Simulation summary

r2SCAN meta-GGA gives substitutional copper on the silver site (Cu_{Ag}) (9-fold site) in Al6Ag4Ca (P-6m2, no. 187) (1 in 12) an a-axis lattice constant of 7.427 angstrom, a unit cell dimension c of 4.154 angstrom, an average distance from the dopant site to its 9 nearest neighbors of 2.543 angstrom and a change in average atomic volume of -1.463 %.

r2SCAN meta-GGA predicts that a neutral vacancy on the indium sublattice (V_{In}) (site 7 of 7) in GaIn7P6As2 (Pm, no. 6) (32-atom cell) has a mean outward relaxation of the nearest neighbours around the defect of -0.189 angstrom and a largest host-atom relaxation distance of 0.292 angstrom.